Crystal  Functional  Result
gas-phase reaction between OsO₄ and SiH₄ yielding the addition product OsH(O)₃(SiH₃O)  ωB97X-D3(BJ)  Hirshfeld charge of Os in the first reactant 0.97 e; Si–H bond length (reacting bond, second reactant) 1.48 angstrom; Mayer bond order of the reacting Si-H bond in the second reactant 0.96; Hirshfeld charge of the silicon atom in the second reactant 0.29 e
the gas-phase addition OsO4 + CH4 → OsO2(CH3O)(OH)  ωB97X-D3(BJ)  Hirshfeld charge of Os in the first reactant 0.97 e; H–C bond length (reacting bond, second reactant) 1.10 angstrom; Mayer bond order of the reacting H-C bond in the second reactant 1.00